Simulation summary

## rock-salt SrTe (space group Fm-3m), (110) surface, 9.4 Å film
PBE results
remark: doubtful: it includes the strain energy of another functional's geometry
surface formation energy: 0.55 J m-2

## cubic ZnS, (110) surface plane, film thickness 13.3 Å
PBEsol results
surface formation energy: 0.53 J m-2

## MoPb₂ (space group P6₄22, hexagonal), (0001) surface plane, film thickness 5.0 Å
PBEsol results
surface formation energy: 0.24 J m-2

## ordered In₀.₆Ga₀.₄P₀.₆As₀.₄ (space group R3m, rhombohedral), (11-20) surface plane, film thickness 6.1 Å
r2SCAN results
remark: doubtful: it includes the strain energy of another functional's geometry
surface formation energy: 0.70 J m-2

## TaMo (space group Cmmm, orthorhombic), (010) surface plane, film thickness 9.3 Å
LDA results
remark: doubtful: it includes the strain energy of another functional's geometry
surface formation energy: 3.04 J m-2

## Fe2Ni3 (space group Immm), (001) surface, 19.0 Å film
PBE results
surface formation energy: 2.32 J m-2

## HfSnS₄ (space group Imma, orthorhombic), (110) surface plane, film thickness 7.7 Å
rev-vdW-DF2 results
remark: doubtful: it includes the strain energy of another functional's geometry
surface formation energy: 0.55 J m-2

## Hf₂TaC₃ (space group I4/mmm, tetragonal), (001) surface plane, film thickness 13.6 Å
PBEsol results
surface formation energy: 1.90 J m-2